DFT results

Cu₂ZnSiTe₄ (P1) by DFT (LDA) (remark: doubtful: the gap is so narrow that the bands may be crossed or inverted) → theoretical band gap 0.03 eV [lab value: Cu2ZnSiTe4 (stannite, I-42m): band gap 1.47 eV (300 K, direct)]